First-principles data

| compound | case | functional | remark | segregation energy from the film's middle (negative if favorable) [eV per Nd] |
|---|---|---|---|---|
| unsupported 6-cation-layer ZrO2 (101) slab cleaved from the tetragonal P42/nmc phase | indices referred to a 3.6 × 3.6 × 5.2 Å cell, clean surfaces, 2 Nd substituting for Zr and 1 O vacancy per 45 Å² surface cell, dopants in the second cation layer from the surface | r²SCAN+rVV10 | this method missed its lab check; the doped film is only metastable with the dopants in the middle; includes a rearrangement of a face with the dopants in the middle | -0.451 |